First-principles data

PBEsol gives orthorhombic Ni₂GeSi [Pmc2₁] (+0.8% strain applied along the [100] axis) (remark: doubtful: the k-mesh, or the interpolation on it, may be too coarse) a DOS within ~0.2 eV of EF of 0.272 states/eV per atom.

r2SCAN predicts that monoclinic SnSeTe [C2/m] (remark: doubtful: the average over energy may be far from the value at the Fermi level itself, and can even change the other way) has a DOS within ~0.2 eV of EF of 0.371 states/eV per atom.

rev-vdW-DF2 predicts that EuOI [P4/nmm] has a DOS within ~0.2 eV of EF of 2.051 states/eV per atom, a spin polarization around the Fermi energy of 98.06 % and a maximum spin magnetic moment on a single atom of 6.124 μB.

r2SCAN predicts that SnTe [Pm-3m] has a DOS within ~0.2 eV of EF of 0.657 states/eV per atom and a mean Fermi velocity ⟨vF⟩ of 7.451 10⁵ m/s.

LDA predicts that orthorhombic CoRuAgCu [Pmm2] has a DOS within ~0.2 eV of EF of 1.243 states/eV per atom, a mean Fermi velocity ⟨vF⟩ of 2.663 10⁵ m/s, a spin polarization around the Fermi energy of -39.65 % and a maximum spin magnetic moment on a single atom of 1.447 μB.

r2SCAN predicts that Zr2InSe4 [P2/m] has a DOS within ~0.2 eV of EF of 0.380 states/eV per atom.

r2SCAN-L predicts that W4Ir2PtAg [Pmm2] (+1% biaxial strain in the (001) plane, other dimensions held) has a DOS within ~0.2 eV of EF of 0.534 states/eV per atom.

PBEsol gives orthorhombic FePd₂Se₂ [Ibam] (-2.4% strain applied along the [010] axis) a DOS within ~0.2 eV of EF of 0.513 states/eV per atom, a maximum spin magnetic moment on a single atom of 0.000 μB, an E_strain of 4.597 meV per atom and an axial stress under uniaxial loading (tensile positive) of -4.269 GPa.

LDA predicts that rhombohedral Cu₃Se₂ [R32] (at p = 12 GPa) has a DOS within ~0.2 eV of EF of 0.773 states/eV per atom.

r2SCAN-L predicts that monoclinic AsAl₃N₃Sb [Cm] has a DOS within ~0.2 eV of EF of 0.054 states/eV per atom.

AM05 predicts that tetragonal CrNi₆Sn [P4/mmm] has a DOS within ~0.2 eV of EF of 0.935 states/eV per atom, a spin polarization around the Fermi energy of 63.21 % and a maximum spin magnetic moment on a single atom of 1.545 μB.

PBEsol predicts that Pb5Ge2Sn3 [Imm2] (+2% biaxial strain in the (010) plane) has a DOS within ~0.2 eV of EF of 0.240 states/eV per atom, an E_strain of 4.877 meV per atom and a half-trace of the in-plane stress tensor (compression negative) of 1.004 GPa.